Computed values

Calculations on substitutional Ti on the Cr site (TiCr) in Cr1 Ta2 (space group I4/mmm, tetragonal) (substituted fraction x = 1/9) with r2SCAN+rVV10 yield a DOS within ~0.4 eV of EF of 1.067 states/eV per atom. Calculations on an ultrathin sheet of F2 O3 Te2 (space group P-1, triclinic) (1 ML) with r2SCAN+D3(BJ) yield an EA of 3.52 eV.